DFT results

r2SCAN+rVV10 gives a-TaHfOx (Ta:Hf = 51:49) (remark: a learned potential made the glass; this method failed its lab check; its conductivities tend to be low) a Allen-Feldman thermal conductivity at 300 K of 0.755 W/(m K) and a thermal diffusivity at 300 K of 0.316 mm²/s.

r2SCAN+rVV10 gives a-ZnZrOx (Zn:Zr = 70:30) (remark: a learned potential made the glass; this method failed its lab check; its conductivities tend to be low) a Allen-Feldman thermal conductivity at 300 K of 0.896 W/(m K) and a thermal diffusivity at 300 K of 0.335 mm²/s.

r2SCAN+rVV10 predicts that amorphous Zr85Ta9La6 oxide (remark: a learned potential made the glass; this method failed its lab check; its conductivities tend to be low) has a Allen-Feldman thermal conductivity at 300 K of 0.957 W/(m K) and a thermal diffusivity at 300 K of 0.387 mm²/s.

r2SCAN+rVV10 gives amorphous Ag5Se95 (remark: a learned potential made the glass; this method failed its lab check; its conductivities tend to be low) a Allen-Feldman thermal conductivity at 300 K of 0.146 W/(m K) and a thermal diffusivity at 300 K of 0.108 mm²/s.

r2SCAN+rVV10 predicts that a-HfAlTiOx (Hf:Al:Ti = 76:16:8) (remark: a learned potential made the glass; this method failed its lab check; its conductivities tend to be low) has a Allen-Feldman thermal conductivity at 300 K of 0.845 W/(m K) and a thermal diffusivity at 300 K of 0.332 mm²/s.

r2SCAN+rVV10 predicts that amorphous Ta75Ti15Ba10 oxide (remark: a learned potential made the glass; this method failed its lab check; its conductivities tend to be low) has a Allen-Feldman thermal conductivity at 300 K of 0.670 W/(m K) and a thermal diffusivity at 300 K of 0.306 mm²/s.

r2SCAN+rVV10 predicts that a-ZnSnGaOx (Zn:Sn:Ga = 55:30:15) (remark: a learned potential made the glass; this method failed its lab check; its conductivities tend to be low) has a Allen-Feldman thermal conductivity at 300 K of 0.789 W/(m K) and a thermal diffusivity at 300 K of 0.301 mm²/s.

r2SCAN+rVV10 gives a-SiLaPOx (Si:La:P = 50:39:11) (remark: a learned potential made the glass; this method failed its lab check; its conductivities tend to be low) a Allen-Feldman thermal conductivity at 300 K of 0.582 W/(m K) and a thermal diffusivity at 300 K of 0.295 mm²/s.

r2SCAN+rVV10 predicts that a-Si-Al-Hf-O-N (cation ratio Si:Al:Hf = 40:31:29, N/(N+O) = 0.5) (remark: a learned potential made the glass; this method failed its lab check; its conductivities tend to be low) has a Allen-Feldman thermal conductivity at 300 K of 0.848 W/(m K) and a thermal diffusivity at 300 K of 0.382 mm²/s.

r2SCAN+rVV10 gives a-La-O-N (N/(N+O) = 0.13) (remark: a learned potential made the glass; this method failed its lab check; its conductivities tend to be low) a Allen-Feldman thermal conductivity at 300 K of 0.706 W/(m K) and a thermal diffusivity at 300 K of 0.354 mm²/s.

r2SCAN+rVV10 gives a-HfAlZrLaOx (Hf:Al:Zr:La = 60:16:16:8) (remark: a learned potential made the glass; this method failed its lab check; its conductivities tend to be low) a Allen-Feldman thermal conductivity at 300 K of 0.828 W/(m K) and a thermal diffusivity at 300 K of 0.334 mm²/s.

r2SCAN+rVV10 gives a-B–C–N (51 at.% B, 14 at.% C and 35 at.% N, ρ = 2.341 g/cm³) (remark: a learned potential made the glass; this method failed its lab check; its conductivities tend to be low) a Allen-Feldman thermal conductivity at 300 K of 1.68 W/(m K) and a thermal diffusivity at 300 K of 0.815 mm²/s.

r2SCAN+rVV10 predicts that amorphous Si69Ba25Al6 oxide (remark: a learned potential made the glass; this method failed its lab check; its conductivities tend to be low) has a Allen-Feldman thermal conductivity at 300 K of 0.595 W/(m K) and a thermal diffusivity at 300 K of 0.353 mm²/s.

r2SCAN+rVV10 predicts that an amorphous solid of 4.7% H, 51.9% N, 43.4% Si by atoms, at 2.8 g/cm³ (remark: a learned potential made the glass; this method failed its lab check; its conductivities tend to be low) has a Allen-Feldman thermal conductivity at 300 K of 1.29 W/(m K) and a thermal diffusivity at 300 K of 0.645 mm²/s.

r2SCAN+rVV10 predicts that a-InGaSnWOx (In:Ga:Sn:W = 55:21:14:10) (remark: a learned potential made the glass; this method failed its lab check; its conductivities tend to be low) has a Allen-Feldman thermal conductivity at 300 K of 0.750 W/(m K) and a thermal diffusivity at 300 K of 0.304 mm²/s.

r2SCAN+rVV10 gives a-B₃H₂ (ρ = 1.435 g/cm³) (remark: a learned potential made the glass; this method failed its lab check; its conductivities tend to be low) a Allen-Feldman thermal conductivity at 300 K of 0.414 W/(m K) and a thermal diffusivity at 300 K of 0.210 mm²/s.